Calculated properties

Task: estimate the r2SCAN+rVV10 result for the reaction Al(OiPr)3* → Al vacancy + Al(OiPr)3(g) at a top Al atom (originally bonded to 6 F) on alpha-AlF₃ (011̄2), 6-fold coordinated site (1.92 nm² slab cell) (remark: not checked against measurements; a state may be metastable).
Answer: desorption energy of the etch product 5.68 eV